Task: estimate the hybrid DFT (HSE06) result for ZrTa2C [Cmmm].
Answer: calculated VBM–CBM gap 0.00 eV

Q: What does DFT (PBEsol) give for LiZnPO4 [I-4] (+1% uniaxial strain along [100])?
A: The lowest ω_opt(Γ) (< 0 if imaginary) is 166.1 cm-1, the direction-averaged optical dielectric constant is 2.747 and the mean long-wavelength refractive index is 1.657.

Q: What does r²SCAN+D3(BJ) give for InAl3Se4 [P63mc]?
A: The average volume per atom is 26.0 Å3/atom.

Q: What does DFT-LDA give for RuSn [Pm-3m]?
A: The average volume per atom is 15.9 Å3/atom.

Q: What does PBEsol on HSE06 bands + SOC give for NaSnN [P63mc] (remark: doubtful)?
A: The in-plane (basal) electron mobility at 300 K is 610.5 cm2/V·s.

Q: What does hybrid DFT (HSE06) give for CdIn2PbO6 [R3]?
A: The lowest ω_opt(Γ) (< 0 if imaginary) is 99.05 cm-1.

Q: What does DFT (PBEsol) give for Ga3AlN2P2 [P3m1] (+1.5% uniaxial deformation along [11-20])?
A: The average volume per atom is 15.6 Å3/atom.

Task: estimate the DFT (r2SCAN) result for Ru3Ir [P63/mmc].
Answer: ρ_ab (phonon-limited, 300 K) 8.068 μΩ-cm, c-axis electron-phonon resistivity at 300 K 6.272 μΩ-cm, electron-phonon coupling parameter 0.434 and average distance an electron travels between collisions at 300 K 7.851 nm

Task: estimate the HSE03 result for Pd4AgAl5 [P4/mmm].
Answer: calculated VBM–CBM gap 0.00 eV

Q: What does PET-OMat-S (machine-learned potential) give for tetragonal PbTiO3 [P4mm] (sheared by +1.2% between the [100] and [001] axes) (remark: doubtful: it relaxed to a cell whose proportions differ from the given one's by over 8%)?
A: The ΔE vs. the undeformed cell is 0.220 meV atom⁻¹ and the shear stress is 0.416 GPa.

Task: estimate the DFT (PBEsol) result for Heusler ScCu2In (-2% equibiaxial strain in (001)).
Answer: calculated VBM–CBM gap 0.00 eV

Task: estimate the TM result for YRhTe [F-43m] (-0.8% biaxial strain in the (111) plane).
Answer: ΔE vs. the undeformed cell 1.694 meV atom⁻¹ and mean in-plane normal stress in the tension-positive convention -1.466 GPa

Task: estimate the hybrid DFT (HSE06) result for MgBeCd4Se2Te4 [C2] (-1% uniaxial deformation along [010]).
Answer: calculated E_g^dir 1.795 eV

Q: What does hybrid DFT (HSE06) give for wurtzite H4NF (pressurized to 12 GPa)?
A: The volume change is -28.20 %.

Task: estimate the DFT (r2SCAN) result for FeCoNi2 [P4/mmm].
Answer: average volume per atom 10.9 Å3/atom

Task: estimate the DFT (PBEsol) result for AuAg2Zn [I-4m2].
Answer: elastic tensor component C13 121.1 GPa, elastic tensor component C33 148.9 GPa, elastic tensor component C44 45.45 GPa, orientationally averaged unscreened plasma frequency 8.663 eV, unscreened plasma energy in the basal plane 8.424 eV and c-axis Drude plasma frequency 9.121 eV